## oxygen vacancy near the interface between nitrided SiO₂ and the polar faces of 4H-SiC, d = 5.4 Å into a-SiO₂ from interface #2, 4H-SiC(0001̄) (C face)/SiO₂ (nitrided), site CN = 2 (to Si)
HISS results
remark: one site in one model; a lower state of another sort isn't counted; not converged with the cell's size; the same calculation in HSE06 missed its lab check
defect level (+2/0) above EV of 4H-SiC: 1.13 eV